Calculated properties

| compound | symmetry | case | method | result |
|---|---|---|---|---|
| SrAuP | Pmmm | neutral Sr vacancy (next to 4 Au and 8 P), 24-atom cell | DFT-r2SCAN | DOS near E_F (about ±0.4 eV) 0.292 states/eV per atom |
| MoV6 | - | thin film exposing the (100) face, about 9 Å thick ({332} on the underlying cubic axes), with Ta for the outermost V | DFT-r2SCAN | DOS near E_F (about ±0.2 eV) 1.248 states/eV per atom |
| Mg5Ni | P-62m | neutral Mg vacancy (next to 9 Mg and 3 Ni), 36-atom cell | DFT-PBEsol | DOS near E_F (about ±0.4 eV) 0.478 states/eV per atom |
| (11-20)-oriented AlInSbAs surface | #156 | 17.3 Å film | DFT-HSE06 | calculated E_gap 1.19 eV |
| CdZnCu2Pt4Sc8 | #10 | - | DFT-r2SCAN | cell volume per atom 18.0 Å^3/atom |
| Al5InAs6 | #1 | O_i^× defect, 36-atom cell | DFT-HSE06 | calculated maximum gap around the Fermi energy 2.165 eV; calculated energy of the lowest unoccupied state relative to the highest occupied state 2.165 eV |
| (001)-oriented Co4Ir surface | #139 | 8.5 Å film | DFT-HSE06 | calculated E_gap 0.00 eV |
| (100)-oriented AgW7 surface | #65 | 7.9 Å film | HISS | calculated E_gap 0.00 eV |
| Ge3Sb2SeTe5 | #1 | Bi_Ge defect (site 2 of 3), 1 in 9 | DFT (LDA) | DOS near E_F (about ±0.4 eV) 0.350 states/eV per atom |
| RhIn5 | Pmma | - | DFT-r2SCAN | a 8.901 angstrom; cell parameter along the b axis 4.164 angstrom; cell length c 7.344 angstrom |
| Zn4Pt2Rh | #139 | Al_Zn defect, 25% Al | HISS | DOS near E_F (about ±0.4 eV) 0.197 states/eV per atom |
| NbTaTi | #156 | Sc_Ti defect, 1 in 9 | DFT-PBEsol | DOS near E_F (about ±0.4 eV) 1.415 states/eV per atom |